First-principles data

HSE06 gives KGeCl3 (space group Pna21) a computed band gap E_g of 3.46 eV.